When an O atom (neighbours Ga at 1.93 Å (which has 4 O), Ga at 1.93 Å (4 O), Zn at 1.99 Å (4 O), Zn at 2.20 Å (4 O); 2.36 Å from the defect) at an O vacancy (charge +2; the missing O was bonded to 1 In, 2 Ga and 1 Zn; nearest metals In at 2.2 Å, Ga at 2.3 Å, Ga at 2.3 Å, Zn at 2.4 Å and Ga at 3.2 Å) in amorphous oxide with a metal composition of In:Ga:Zn = 1:2:1 (broadened by 1 eV, energy scale aligned to the experimental peak of ZnO) is calculated with r2SCAN with a full core hole (remark: such values missed their lab check; a learned potential made the glass; includes a lasting rearrangement of the glass), the onset of the O K-edge absorption (where the cross-section reaches 0.25 Mb) is 533.23 eV, the centroid of the O K-edge absorption (over 528 to 548 eV) is 538.35 eV, the peak energy of the O K-edge absorption (1st of 2 peaks) is 535.2 eV and the peak energy of the O K-edge absorption (2nd of 2 peaks) is 546.6 eV. We ran LAK with a full core hole on r2SCAN geometries on an O atom (neighbours Zn at 1.87 Å (which has 4 O), Zn at 1.89 Å (4 O), Zn at 1.90 Å (4 O)) in amorphous Ga-Zn mixed oxide with a molar Ga-to-Zn ratio of 1:5 (quenched structure 3, no defects, broadening of 1 eV, energy axis shifted so the ZnO peak matches experiment) (remark: such values missed their lab check; a learned potential made the glass) and found that its onset of the O K-edge absorption (where the cross-section reaches 0.25 Mb) is 531.53 eV, its centroid of the O K-edge absorption (over 528 to 548 eV) is 538.62 eV, its peak energy of the O K-edge absorption (1st of 3 peaks) is 534.7 eV, its peak energy of the O K-edge absorption (2nd of 3 peaks) is 542.4 eV and its peak energy of the O K-edge absorption (3rd of 3 peaks) is 544.3 eV. We ran r2SCAN with a full core hole on an O atom (neighbours Ga at 1.90 Å (which has 4 O), Zn at 2.07 Å (4 O), Zn at 2.19 Å (4 O), In at 2.28 Å (5 O)) in amorphous oxide with a metal composition of In:Ga:Zn = 5:1:6 (quenched structure 5, no defects, broadening of 1 eV, energy axis shifted so the ZnO peak matches experiment) (remark: such values missed their lab check; a learned potential made the glass) and found that its onset of the O K-edge absorption (where the cross-section reaches 0.25 Mb) is 531.89 eV, its centroid of the O K-edge absorption (over 528 to 548 eV) is 538.05 eV, its peak energy of the O K-edge absorption (1st of 3 peaks) is 533.7 eV, its peak energy of the O K-edge absorption (2nd of 3 peaks) is 536.3 eV and its peak energy of the O K-edge absorption (3rd of 3 peaks) is 541.9 eV. We ran r2SCAN with half a core hole on an O atom (neighbours Ga at 1.82 Å (which has 4 O), Ga at 1.94 Å (5 O), Ga at 1.98 Å (6 O); 2.28 Å from the defect) at an O vacancy (charge +2; the missing O was bonded to 3 Ga; nearest metals Ga at 2.1 Å, Ga at 2.1 Å, Ga at 2.2 Å, Ga at 3.1 Å and Ga at 3.1 Å) in amorphous Ga2O3 (1 eV broadening, energy scale calibrated to ZnO's measured peak) (remark: such values missed their lab check; a learned potential made the glass) and found that its onset of the O K-edge absorption (where the cross-section reaches 0.25 Mb) is 532.84 eV, its centroid of the O K-edge absorption (over 528 to 548 eV) is 539.40 eV, its peak energy of the O K-edge absorption (1st of 3 peaks) is 536.0 eV, its peak energy of the O K-edge absorption (2nd of 3 peaks) is 540.2 eV and its peak energy of the O K-edge absorption (3rd of 3 peaks) is 543.0 eV.